We ran DFT-PBE on HNi2 (R-3m, no. 166) and found that its D_calc is 8.260 g/cc, its mean distance to the closest neighbouring atom is 1.831 angstrom, its a-axis length is 2.561 angstrom, its lattice constant c is 12.57 angstrom and its average distance from the Ni site to the atoms in its nearest-neighbour shell is 1.831 angstrom. We ran DFT-PBEsol on HfO6Sr2Zr (Amm2, no. 38) (space group Cm before optimization) and found that its D_calc is 6.410 g/cc, its mean distance to the closest neighbouring atom is 2.152 angstrom, its a-axis length is 8.225 angstrom, its unit cell dimension b is 5.812 angstrom, its lattice constant c is 5.863 angstrom and its d_min(Zr–any atom) is 2.025 angstrom. When Ca2MgO6Zn3 (R3, no. 146) is calculated with DFT-PBE, the D_calc is 3.926 g/cc, the mean distance to the closest neighbouring atom is 2.028 angstrom, the a-axis length is 6.017 angstrom, the lattice constant c is 16.05 angstrom and the average distance from the Ca site to its 4 nearest neighbors is 2.233 angstrom. We ran DFT (r2SCAN) on AuPd3 (I4/mmm, no. 139) and found that its D_calc is 13.79 g/cc, its mean distance to the closest neighbouring atom is 2.798 angstrom, its a-axis length is 3.958 angstrom, its lattice constant c is 15.88 angstrom and its average distance from the Au site to its 12 nearest neighbors is 2.801 angstrom. We ran DFT-PBEsol on COSiYb (P3m1, no. 156) and found that its D_calc is 6.390 g/cc, its mean distance to the closest neighbouring atom is 1.944 angstrom, its a-axis length is 3.440 angstrom, its lattice constant c is 5.809 angstrom and its average distance from the Yb site to its 4 nearest neighbors is 2.282 angstrom. We ran DFT-PBE on CdIn2SiO6 (P-6m2) and found that its D_calc is 5.805 g/cc, its mean distance to the closest neighbouring atom is 1.959 angstrom, its a-axis length is 3.494 angstrom, its lattice constant c is 12.61 angstrom and its average distance from the Si site to its 5 nearest neighbors is 1.872 angstrom. When Ge3N4 (trigermanium tetranitride) (I-43d, no. 220) is calculated with DFT-PBE, the D_calc is 5.544 g/cc, the mean distance to the closest neighbouring atom is 1.872 angstrom, the a-axis length is 6.898 angstrom and the d_min(Ge–any atom) is 1.872 angstrom. In experiments on Ge3N4 (rhombohedral, R-3), the density is 5.29 g/cm³ (X-ray). When GeN4SiZr (Cm, no. 8) is calculated with DFT-PBEsol, the D_calc is 5.416 g/cc, the mean distance to the closest neighbouring atom is 1.859 angstrom, the a-axis length is 10.38 angstrom, the unit cell dimension b is 5.983 angstrom, the lattice constant c is 5.874 angstrom and the ∠(a, c) of the conventional cell is 123.5 deg. We ran PBE+D3(BJ) on S8TaVW2 (Pmm2, no. 25) and found that its D_calc is 6.749 g/cc, its mean distance to the closest neighbouring atom is 2.395 angstrom, its a-axis length is 3.192 angstrom, its unit cell dimension b is 11.96 angstrom, its lattice constant c is 5.519 angstrom and its average distance from the V site to its 6 nearest neighbors is 2.368 angstrom. We ran DFT-PBEsol on Sb2Sc5N7 (I-4m2) and found that its D_calc is 4.399 g/cc, its mean distance to the closest neighbouring atom is 2.133 angstrom, its a-axis length is 3.610 angstrom, its lattice constant c is 32.80 angstrom and its average distance from the Sb site to its 4 nearest neighbors is 2.252 angstrom. We ran DFT-PBE on CuAl2-type chromium diantimonide (↑↓↑↓ spin stacking of (110) planes) and found that its D_calc is 7.985 g/cc and its mean distance to the closest neighbouring atom is 2.849 angstrom. As measured, CrSb2 (loellingite, Pnnm) has a density of 7.25 g/cm³ (80 K). We ran DFT-PBEsol on Ta2W (I4/mmm, no. 139) and found that its D_calc is 17.84 g/cc, its mean distance to the closest neighbouring atom is 2.771 angstrom, its a-axis length is 3.225 angstrom, its lattice constant c is 9.771 angstrom and its average distance from the Ta site to its 8 nearest neighbors is 2.819 angstrom. When In2Te5 (diindium pentatelluride) (I4/m, no. 87) is calculated with DFT-PBEsol, the D_calc is 6.232 g/cc, the mean distance to the closest neighbouring atom is 2.855 angstrom, the a-axis length is 7.966 angstrom, the lattice constant c is 7.287 angstrom and the average distance from the In site to its 4 nearest neighbors is 2.828 angstrom. When rock-salt HfC (Fm-3m) (-2% uniaxial strain along [001]) is calculated with DFT-PBE, the D_calc is 12.69 g/cc, the mean distance to the closest neighbouring atom is 2.282 angstrom, the shortest C nearest-neighbour distance is 2.282 angstrom, the distance from carbon to the furthest atom in its first coordination sphere is 2.337 angstrom and the average transverse strain is 0.357 %. In experiments on unstrained HfC (face-centred cubic, Fm-3m), the density is 12.7 g/cm³ (theoretical density). When A15 triniobium germanide is calculated with DFT (r2SCAN), the D_calc is 8.574 g/cc, the mean distance to the closest neighbouring atom is 2.648 angstrom, the a-axis length is 5.144 angstrom and the average distance from the Nb site to its 14 nearest neighbors is 2.989 angstrom. Experimentally, it has a density of 8.47 g/cm³ (β-W type, X-ray density) and a = 5.168 Å (cubic, X-ray diffraction). We ran DFT-PBE on C2HfSi (P3m1, no. 156) and found that its D_calc is 7.228 g/cc, its mean distance to the closest neighbouring atom is 1.997 angstrom, its a-axis length is 3.314 angstrom, its lattice constant c is 16.70 angstrom and its average distance from the Hf site to its 4 nearest neighbors is 2.129 angstrom.